When monoclinic C10H10N8 [P21/c] is calculated with r²SCAN+rVV10, the ⟨V_Bader⟩(C) is 8.6 Å³, the ⟨V_Bader⟩(H) is 4.7 Å³ and the ⟨V_Bader⟩(N) is 14.8 Å³. When cubic GaBiBa2O6 [Fm-3m] is calculated with DFT (r2SCAN), the ⟨V_Bader⟩(Ba) is 21.5 Å³, the ⟨V_Bader⟩(Bi) is 12.0 Å³, the ⟨V_Bader⟩(Ga) is 7.1 Å³ and the ⟨V_Bader⟩(O) is 12.8 Å³.